Calculated properties

amorphous SiO2 with 4.1 OH per nm², reaction [C4H9O3P]H* + Hf(NMe2)4 → [C4H9O3P]Hf(NMe2)3* + HNMe2 (Hf(NMe2)4 = tetrakis(dimethylamido)hafnium) at a full inhibitor layer of butylphosphonic acid (bound by BuPO3H2 + OH* → PC4H10O3* + H2O; 3.4 per nm²), 1.45 nm² cell / r²SCAN+rVV10 (remark: not checked against measurements; one patch of a glass that a learned potential made; the slab has a lower form; the top may be a constrained point on the way into the layer) / energy of the transition state with respect to the separated reactants: -0.57 eV
rutile (100) TiO2/SnO2 SL, period of 2 + 1 cation planes, relaxed to zero stress / r²SCAN+rVV10 (remark: not checked against measurements; the rutile cell can't hold a distortion that may lower it) / total energy minus that of 0.667 rutile TiO2 and 0.333 rutile SnO2 combined: 54.1 meV per formula unit
amorphous In-Zn mixed oxide with a molar In-to-Zn ratio of 1:5, O atom (bonded to 1 In and 3 Zn; 2.81 Å from the defect) (the lower in coupling of 2 such) at an O vacancy holding one H (charge -1; as H on metal; the missing O was bonded to 1 In and 3 Zn; nearest metals Zn at 1.8 Å, Zn at 2.2 Å, In at 2.3 Å, Zn at 2.5 Å and Zn at 3.1 Å) / r2SCAN meta-GGA (remark: such values missed their lab check; a learned potential made the glass; it may ionize in a larger cell; metals trap two of the electrons, and in HSE06 such forms are almost never as stable as charge +1; the sign means little, as η is near 1) / ¹⁷O QCC (C_Q): -3.26 MHz / asymmetry parameter η of the electric field gradient tensor: 0.94
rhombohedral InGaZnO4 (R3m) with Hf substituting for 25% of the In (3.1×10²¹ dopants per cm³), crystal with separate Ga and Zn layers, neutral dopants in a periodic supercell, undoped r2SCAN lattice parameters, without SOC / HSE06 on r²SCAN geometries (remark: this method missed its lab check) / Burstein–Moss shift of the undoped host at the same electron concentration in the rigid-band approximation: 2.012 eV / rigid-band conductivity effective mass of the pure host at the same free-electron density: 0.637 m_e / unscreened free-carrier plasma energy from rigid filling of the undoped host's conduction bands to the same electron concentration: 2.58 eV
intermediate of the gas-phase ligand exchange Pt(CH3)3Cp + AlH3 → PtH(CH3)3 + AlH2Cp, on the singlet surface, new bonds made with the old ones still present / ωB97X-D3(BJ) / entropy difference ΔS vs. free reactants (298 K, 1 bar): -178.6 J/(mol K) / length of the additional Pt-Al bond between the two reactants: 2.43 Å / Mayer bond order (MBO) of the additional Pt–Al bond linking the reactants: 0.51 / length of the additional Pt-H bond between the two reactants: 1.78 Å / Mayer bond order (MBO) of the additional Pt–H bond linking the reactants: 0.40 / q_Hirshfeld (first reactant fragment): -0.01 e
coincidence interface of Ru(0001) with N-terminated wurtzite AlN(000-1), periodic interface cell with 4:3 surface cells, 30° between the lattices, AlN strain 0.5% × 0.5% / r2SCAN meta-GGA (remark: this method missed its lab check; an idealized interface) / work of adhesion per unit area: 3.52 J/m^2
gaseous GeFBr⁻, doublet, anion of: bromofluorogermylene / ωB97X-D3(BJ) / harmonic vibrational wavenumber (mode 1 of 3, in increasing order): 143 cm^-1 / harmonic vibrational wavenumber (mode 2 of 3, in increasing order): 223 cm^-1 / harmonic vibrational wavenumber (mode 3 of 3, in increasing order): 550 cm^-1
GaN, zinc replacing gallium (ZnGa), charge 0, spin 1/2, about Cs symmetry, nucleus: Zn with 4 N at 1.98 to 2.15 Å, part of the defect, 2.15 Å from the atom with the most spin / PBEsol on HSE06 geometries / zinc-67 nuclear quadrupole coupling constant (NQCC): 27.9 MHz / spin density integrated over the atom's Voronoi cell: 0.032 electrons
pristine Mo(110), ordered monolayer of the thiol C12H23F3S (R-SH → RS* + ½ H2, R = 12,12,12-trifluorododecyl), grafting density 3.58 molecules/nm², 1 per simulation cell / optB88-vdW on rev-vdW-DF2 geometries (remark: this kind of calculation missed its lab check; such changes were mostly too negative; noisy by about 0.05 eV) / WF shift vs. uncoated substrate: -0.77 eV
bare Mo(110) versus amorphous TiO2 with 4.1 OH per nm², initial uptake of dicarbonyl(methylcyclopentadienyl)(nitrosyl)molybdenum with no inhibitor, precursor at 10 Pa / transition-state theory on rev-vdW-DF2//r²SCAN+rVV10 (no better than guessing on published processes) (remark: this method missed its lab check on sticking probabilities; first steps on ideal surfaces, not a film's selectivity; one patch of a glass that a learned potential made; this approach missed its lab check on selectivity; uptake on Mo(110) may be too high) / log10 of the uptake rate ratio of Mo(110) to TiO2 at 150 °C: 8.7 / log10 of the uptake rate ratio of Mo(110) to TiO2 at 250 °C: 7.7 / log10 of the uptake rate ratio of Mo(110) to TiO2 at 350 °C: 7.2
the reaction Ta(CH3OH)N* → TaN* + CH3OH* on N-terminated ε-TaN(10-11) / harmonic transition-state theory on rev-vdW-DF2 (remark: this method missed its lab check on barriers; the barrier may be far too high, as the path may not begin at the reactant's lowest pose) / log10 of the forward rate constant in s⁻¹ at 200 °C: 0.7 / log10 of the forward rate constant in s⁻¹ at 300 °C: 2.8 / log10 of the forward rate constant in s⁻¹ at 400 °C: 4.2 / log10 kb (s⁻¹ per site, unit coverages) at 300 °C: 2.1
amorphous Si3N4 with surface densities of 4.3 NH2 and 4.3 NH per nm², reaction [C5H9O2]* + Hf(NMe2)4 → NMe2* + [C5H9O2]Hf(NMe2)3 (Hf(NMe2)4 = tetrakis(dimethylamido)hafnium) at a full inhibitor layer of pivalic acid (bound by tBuCOOH + NH2* → C5H9O2* + NH3; 3.4 per nm²), supercell area 1.16 nm², p_gas = 10 Pa / transition-state theory on rev-vdW-DF2//r²SCAN+rVV10 (remark: not checked against measurements; from a constrained structure, not a true saddle; its edge-sharing tetrahedra may be unusually reactive; one patch of a glass that a learned potential made; other bonds change too; the final products' energy is unknown; the slab has a lower form; with estimated vibrations) / log10 of net reaction events per site per second at 150 °C, disregarding competing reactions: -69.7 / log10 of net reaction events per site per second at 250 °C, disregarding competing reactions: -57.6 / log10 of net reaction events per site per second at 350 °C, disregarding competing reactions: -49.4
CaPd5 (P6/mmm, hexagonal), r2SCAN-relaxed structure / r²SCAN with spin–orbit coupling / ballistic conductance per unit area across the (0001) plane: 0.890 ×10¹⁵ S/m² / ballistic conductance per unit area across the (10-10) plane: 0.605 ×10¹⁵ S/m² / ballistic conductance per unit area across the (11-20) plane: 0.617 ×10¹⁵ S/m² / ballistic conductance per unit area across the (10-11) plane: 0.848 ×10¹⁵ S/m²
(0001) surface of 4H-SiC with every top-layer Si atom terminated by a single OH, C atom (in C3H9Si; bonded to 3 H and Si; one of 3 alike) of the adsorbed product of the step O-H* + SiMe3(NMe2) → O-SiMe3* + HNMe2, surface concentration Γ = 1.02 nm⁻² / r²SCAN ΔSCF on r²SCAN+rVV10 geometries (remark: not checked against measurements; an idealized termination; the product may have lower forms) / C 1s core-level shift relative to C bonded to 3 H and one Si in gas-phase SiMe3(NMe2): -0.78 eV / initial-state C 1s CLS (ref.: C bonded to 3 H and Si in gas-phase DMATMS): 0.29 eV / electronic relaxation component of the C 1s core-electron binding energy (CEBE) shift from C coordinated by 3 H and one Si in gas-phase N,N-dimethyltrimethylsilylamine: -1.07 eV
H2S on bare t-W2N(001) (β-Mo2N structure type), associative (non-dissociative) adsorption at 0.68 nm⁻² / RPBE (remark: the same calculation in r2SCAN+rVV10 missed its lab check; the clean slab may have lower forms; the surface is metastable, as it has a lower form; at best metastable, as a reacted form is lower in r2SCAN+rVV10; a bond of the surface opens) / adsorption energy E_ads (negative = exothermic): -0.48 eV
hydroxylated m-ZrO2(-111) slab carrying 4.5 bridging OH per nm², reaction O-H* + Ru(EtCp)2 → O-Ru(EtCp)* + EtCpH (Ru(EtCp)2 = bis(ethylcyclopentadienyl)ruthenium) at a full inhibitor layer of butanal (bound by butanal + H* → C4H9O*; 3.0 per nm²), less one molecule per cell,, supercell area 1.33 nm², p_gas = 10 Pa / transition-state theory on ωB97M-V//r²SCAN+rVV10 (remark: not checked against measurements; an unconfirmed saddle; the separated products may be too high; with estimated vibrations) / log10 of net reaction events per site per second at 150 °C, disregarding competing reactions: -20.5 / log10 of net reaction events per site per second at 250 °C, disregarding competing reactions: -16.5 / log10 of net reaction events per site per second at 350 °C, disregarding competing reactions: -14.1
silicon adatom on a (011)-oriented, Si-terminated surface of MnP-structure PdSi, without reconstruction, thermodynamically most stable termination / RPBE + transition-state theory with r²SCAN vibrations (remark: the same calculation in r2SCAN missed its lab check on pure metals' adatoms; this ideal face wouldn't be stable in equilibrium) / log10 D of the defect itself, not weighted by its concentration, in cm²/s at 300 °C across [100]: -6.6
gas-phase reaction CH3CH2CH2CH2CH3 → CH3CH2CH2 + C2H5 / a collision-limit estimate on ωB97M(2)//PBE0-D3(BJ) with Lindemann falloff (remark: not checked against measurements) / log10(k_max / s⁻¹) at 300 °C in 100 Pa N2, with k_max an upper bound on the rate constant: -13.1
C (Fd-3m), N on C's site next to Si on C's site, in its lowest form at each charge / DD-r²SCAN / charge-state transition level (+/0) referenced to the VBM: 3.44 eV / pressure coefficient of the (+1/0) transition level relative to the valence band maximum: 12 meV/GPa / ∂(E_CBM − ε(+1/0))/∂P: -6 meV/GPa
gas-phase reaction Al(CH3)3 + Si(OOH)(OSiH3)3 → Al(OOSi(OSiH3)3)(CH3)2 + CH4, second reactant: a molecular model of a hydroperoxide; surface modeled: silica / ωB97X-D3(BJ) / H–C internuclear separation for the new bond in the second-listed product: 1.10 Å / Mayer bond order of the new H-C bond in the second product: 1.00
bare Ru(0001) versus methylated amorphous SiO2 (a model of SiOCH), with 2.8 Si-CH3 and 1.4 OH per nm², initial uptake of tricarbonyl(trimethylenemethane)ruthenium after the inhibitor trimethoxy(propyl)silane (100 Pa; a layer with a one-molecule gap in each cell wherever it stays), precursor at 10 Pa / transition-state theory on r²SCAN+rVV10 (no better than guessing on published processes) (remark: this method missed its lab check on sticking probabilities; first steps on ideal surfaces, not a film's selectivity; one patch of a glass that a learned potential made; the limits are for a further step that takes 1 s or no time; the slab may have a lower form; this approach missed its lab check on selectivity; uptake on Ru(0001) may be too high; uptake on SiOCH may be too low) / lower limit of log10 of the uptake-rate ratio Ru(0001)/SiOCH at 250 °C: 9.7 / lower limit of log10 of the uptake-rate ratio Ru(0001)/SiOCH at 350 °C: 8.9 / upper limit of the common logarithm of the uptake rate on Ru(0001) divided by that on SiOCH, 250 °C: 11.1 / upper limit of the common logarithm of the uptake rate on Ru(0001) divided by that on SiOCH, 350 °C: 12.2
gas-phase reaction SiH2F2 → SiF2 + H2 / ωB97M-V//PBE0-D3(BJ) (remark: not checked against measurements) / reaction enthalpy ΔrH at T = 298 K: 130.2 kJ mol⁻¹
dissociation of BH3(NH3) into BH2(NH3) and H in the gas phase / B2GP-PLYP-D3(BJ)//ωB97X-D3(BJ) (remark: not checked against measurements) / dissociation energy at 0 K: 4.26 eV
bare C54-TiSi2(001), reaction Hf(NMe2)4 → C8H23HfN4* + H* (by C-H scission; Hf(NMe2)4 = tetrakis(dimethylamido)hafnium) at a full inhibitor layer of butanal (bound by butanal → C4H7O* + H*; 3.8 per nm²), less one molecule per cell,, 1.57 nm² cell / optB88-vdW//r²SCAN+rVV10 (remark: not checked against measurements; the inhibitors move aside, over an unknown barrier; the slab has a lower form) / energy of the transition state with respect to the separated reactants: -0.05 eV / ETS − EIS, with the adsorbed state as initial state (IS): 1.25 eV / ΔETS, inhibited minus uninhibited surface, each at its best site: 2.25 eV